LDA run on Sb₃AlP₃As in Amm2 finished: density of states within about 0.4 eV of the Fermi level = 0.323 states/eV per atom
SCAN+rVV10 run on ordered VSe₁.₅Te₀.₅ in P6̄m2 finished: density of states within about 0.4 eV of the Fermi level = 0.326 states/eV per atom, spin polarisation near the Fermi level = 1.05 %, largest spin moment on one atom = 1.178 μB
PBEsol run on La3FeNiAu2 in Cm (remark: not the ground state) finished: density of states within about 0.4 eV of the Fermi level = 0.937 states/eV per atom, spin polarisation near the Fermi level = -25.34 %, highest zone-centre vibration of the computed cell = 272.3 cm⁻¹, largest spin moment on one atom = 1.879 μB, energy of mixing from La3Ni2Au2 and La3Fe2Au2 in the C2/m structure = 34.74 meV/atom
r2SCAN run on GaSb in Pa-3 finished: density of states within about 0.4 eV of the Fermi level = 0.122 states/eV per atom